DFT results

## tetragonal O₃SnTi [No. 99]
DFT-PBEsol results
mean atomic volume: 12.9 Å^3/atom

## AuCa₂ClO₂ [No. 166]
DFT-PBEsol results
mean atomic volume: 18.5 Å^3/atom